DFT results

clean (0001) face of α-phase Al₂O₃, band of the skeletal bend at Al bonded to six O (mixed with the Hf-O stretch of O bonded to three Al and Hf; antisymmetric Al-O stretch of O bonded to three Al and Hf; one mode per cell) at the reacting site after the step HfCl4 → HfCl3* + Cl*, 1.4 nm² per periodic cell by PBEsol (remark: not checked against measurements; the product may have lower forms) → I_IR per cell (E ⊥ surface) 65 km/mol
aqueous cleavage of the B-O bond of [B(OH)3-OSiH3]⁻ (a cluster model of borosilicate glass) by water, 3 further explicit waters, in pure water, dissociative path by LC-ωPBE-D3(BJ)/SMD//B3LYP-D4 (remark: this method missed its lab check; the change with temperature is unreliable) → log10 of the Eyring rate constant per bond (s⁻¹) in pure water at 80 °C 4.7, log10 of the Eyring rate constant per bond (s⁻¹) in pure water at 160 °C 4.8
the aqueous oxidation of the Ge-H bond of GeH(SiH3)F-H (a cluster model of SiGe) by peracetic acid, 3 further explicit waters, etchant at 1 mol/L, multistep oxidation by ωB97M-V/SMD//B3LYP-D4 (remark: this method missed its lab check; no saddle was found, so a constrained structure stands in for it) → G(TS1) − G(separated reactants) for Ge–O formation at 25 °C 23.0 kJ/mol
a-In–Ga–Zn–O with cation ratio In:Ga:Zn = 1:1:4, O atom (bonded to 3 In and 1 Zn at 2.15 to 2.39 Å), pristine structure from quench run 4 by r2SCAN (remark: such values missed their lab check; a learned potential made the glass) → ¹⁷O quadrupolar coupling constant C_Q 1.43 MHz, quadrupole asymmetry parameter η 0.52
Pca2₁ HfO₂ with 6.25% Ti on the cation sites, (111) film, +3% biaxial strain, Hf₃₀Ti₂O₆₄ SQS cell, single domain, axis 1 = long axis, axis 3 ∥ P (fluorite reference) by LDA (remark: not checked against measurements; linear only in small strains) → d33,f (clamped film, out-of-plane) 1.44 pm/V
first transition state in the aqueous cleavage of the Si-O bond of Si(OH)3-OSiH3 (a cluster model of SiO2) by water (helped by ethylenediamine), 3 further explicit waters, etchant at 1 mol/L, associative path; at this point: Si-O forms and 2 H transfers by ωB97M-V/SMD//B3LYP-D4 → Wiberg bond index of the Si–O bond to the leaving group 0.61, central Si atomic charge (IAO) 1.86 e, partial charge on the leaving oxygen from intrinsic atomic orbital analysis -1.03 e, Si-O Wiberg bond order (forming bond) 0.29
Si2N2O (Cmc21), Ti on Si's site, charge -2, spin 1, about C1 symmetry, nucleus: Si with 1 O at 1.64 Å and 3 N at 1.65 to 1.75 Å, 3.07 Å from the atom with the most spin by r2SCAN on HSE06 geometries (remark: this charge is never the stable one; the ground state is unsure) → spin density integrated over the atom's Voronoi cell 0.013 electrons
reactant complex of the gas-phase reaction HfCpCl3 + Si(OCH3)(OSiH3)3 → Hf(CH3O)CpCl2 + SiCl(OSiH3)3, singlet; second reactant: a molecular model of a methoxy group; surface modeled: silica by r2SCAN-D4//ωB97X-D3(BJ) (remark: not checked against measurements) → ΔH_298 with respect to the isolated reactants -52.0 kJ/mol
reaction 1/2 [Al(N(CH3)2)3]2(g) + 1/3 [CuI]3(g) → Cu(s) + Al(N(CH3)2)2I(g) + CH3NCH2(g) + 1/2 H2(g) by r2SCAN+rVV10//rev-vdW-DF2 (remark: this method missed its lab check, putting depositions too far uphill) → electronic contribution to the reaction energy 1.58 eV, Gibbs reaction energy at 200 °C, all gases at 1 bar each 0.06 eV, Gibbs reaction energy at 300 °C, all gases at 1 bar each -0.22 eV, Gibbs reaction energy at 400 °C, all gases at 1 bar each -0.49 eV
LaNi₂Sn₂ intermetallic (I4/mmm, No. 139), r2SCAN-optimized geometry by HSE06 + Boltzmann transport with a constant mean free path (remark: not checked against measurements) → Δρ_⊥/ρ_0 (orbital, averaged over three axes, Bλ = 100 T·nm) 1.1 %, Δρ_⊥/ρ_0 (orbital, averaged over three axes, Bλ = 1000 T·nm) 19 %, orbital magnetoresistance with field parallel to current (average of three axes, B times mean free path = 100 T nm) 0.44 %, orbital magnetoresistance with field parallel to current (average of three axes, B times mean free path = 1000 T nm) 8.4 %
α-cristobalite SiO₂(101) slab terminated by 2.4 Me3SiO and 2.4 OH groups per nm² of surface, surface C atom (bonded to 3 H, and to C of the adsorbate; 1.1 Å below the adsorbate-free surface's top heavy atom) beside reacted EtCOOH (turned into C4H9O2 (with CH3 from the slab, on Si)), coverage 0.61 × 10¹⁴ cm⁻² by r2SCAN ΔSCF on r2SCAN+rVV10 geometries (remark: its lab check passed, but had no case like this; one of several forms of this termination; other products may be lower) → C 1s binding energy (referenced to the vacuum level of the adsorbate-free surface, calibrated to one measured line) 289.34 eV
gaseous FeH(CO)4⁺, singlet, cation of: tetracarbonylhydridoiron by PBE0-D3(BJ)//ωB97X-D3(BJ) → singlet-to-triplet electronic energy change 0.15 eV
MoOCp adsorbed on Mo(321) by optB88-vdW//rev-vdW-DF2 (remark: the same calculation in rev-vdW-DF2 missed its lab check) → energy of formation from Mo(s), CH₄(g), H₂O(g) and H₂(g) 2.04 eV
gas-phase ion-pair formation e⁻ + Pd(acac)2 → Pd(acac)⁺ + acac⁻ + e⁻, acac: acetylacetonato by r2SCAN-D4//ωB97X-D3(BJ) (remark: not checked against measurements) → thermodynamic threshold (T = 0 K) 8.32 eV
w-AlN, Ag-on-Al substitution (AgAl) by HSE06 → ZPL (e⁻ capture at q = -1) 3.12 eV, structural relaxation energy after a defect of charge -1 captures an electron 0.60 eV, ⟨ħω⟩ (e⁻ capture, initial q = -1) 76 meV, lower bound on the electron–phonon coupling strength (Huang–Rhys S) for electron capture at defect charge -1 7.9, classical electron capture barrier for charge state -1 2.63 eV, emission peak energy for radiative electron capture in charge state -1 2.52 eV
gas-phase dissociative ionization e⁻ + SnMe3(CH2Ph) → SnMe3 + CH2Ph⁺ + 2 e⁻ by ωB97M-V//ωB97X-D3(BJ) (remark: not checked against measurements) → thermodynamic threshold (T = 0 K) 9.71 eV